First-principles data

[r2SCAN, from the Fermi surface] TaW3 (Fm-3m): mean plasma frequency = 6.94 eV